DFT results

## AgCu$_{2}$AsTe$_{4}$ (Pmn2$_{1}$)
DFT (LDA) results
remark: doubtful: it includes the strain energy of another functional's geometry
ΔH$_{f}$: 0.04 eV per atom

## NbAl$_{2}$Mn$_{3}$ (P4/mmm)
PET-OMat-S (machine-learned potential) results
ΔH$_{f}$: -0.22 eV per atom

## NbNi$_{2}$ (P6/mmm)
DFT-r2SCAN results
ΔH$_{f}$: -0.12 eV per atom

## Zn$_{3}$Cd$_{2}$HgTe$_{6}$ (P3m1)
DFT-PBEsol results
ΔH$_{f}$: -0.33 eV per atom

## Cu$_{4}$Zr$_{2}$Se$_{5}$S (Cm)
DFT-PBEsol results
ΔH$_{f}$: -0.78 eV per atom

## KLi$_{2}$Sb (R$\bar{3}$m)
PBEsol+D3 results
remark: doubtful: it includes the strain energy of another functional's geometry
ΔH$_{f}$: -0.56 eV per atom

## CaPbTe2 (R-3m)
rSCAN results
remark: doubtful: it includes the strain energy of another functional's geometry
ΔH$_{f}$: -1.18 eV per atom

## CaAlF$_{6}$ (Fm$\bar{3}$m)
SevenNet-l3i5 (machine-learned potential) results
ΔH$_{f}$: -3.25 eV per atom

## ScAl$_{2}$N$_{3}$ (Imm2)
r2SCAN+rVV10 results
ΔH$_{f}$: -1.67 eV per atom

## HfAuCl$_{6}$ (P$\bar{1}$)
HSE06+D3(BJ) results
ΔH$_{f}$: -1.27 eV per atom

## TaVW$_{2}$ (Imm2)
MS2 results
ΔH$_{f}$: -0.07 eV per atom

## Ta$_{2}$Ru (P$\bar{3}$m1)
DFT (LDA) results
ΔH$_{f}$: -0.29 eV per atom

## In$_{3}$Al$_{2}$NAs$_{4}$ (R3m)
rSCAN results
remark: doubtful: it includes the strain energy of another functional's geometry
ΔH$_{f}$: -0.38 eV per atom

## K$_{3}$Na$_{2}$AgTe$_{3}$ (Amm2)
r2SCAN+D4 results
ΔH$_{f}$: -1.00 eV per atom

## Zn$_{5}$S$_{4}$Te (R3m)
WC results
ΔH$_{f}$: -0.66 eV per atom

## KRbI$_{2}$BrCl (P1)
DFT-r2SCAN results
ΔH$_{f}$: -1.50 eV per atom

## In$_{2}$Al$_{3}$Sb$_{5}$ (R3m)
DFT-r2SCAN results
ΔH$_{f}$: -0.24 eV per atom

## WMoNiAl (F$\bar{4}$3m)
RPA@r2SCAN results
ΔH$_{f}$: 0.02 eV per atom

## In$_{2}$ZrTi (P4mm)
DFT-HSE06 results
ΔH$_{f}$: -0.07 eV per atom

## Sn$_{3}$TeSe$_{5}$ (P3m1)
r2SCAN+D3(BJ) results
ΔH$_{f}$: -0.37 eV per atom

## LuScV$_{2}$O$_{8}$ (I$\bar{4}$m2)
DFT (LDA) results
ΔH$_{f}$: -3.29 eV per atom

## Ca3NF3 (Pm-3m)
DFT-r2SCAN results
ΔH$_{f}$: -3.10 eV per atom

## LaPd$_{2}$Sb (R$\bar{3}$m)
PET-OMAD-S (machine-learned potential) results
ΔH$_{f}$: -0.88 eV per atom

## Y$_{2}$SiGeO$_{7}$ (P2$_{1}$/m)
DFT-PBEsol results
ΔH$_{f}$: -2.97 eV per atom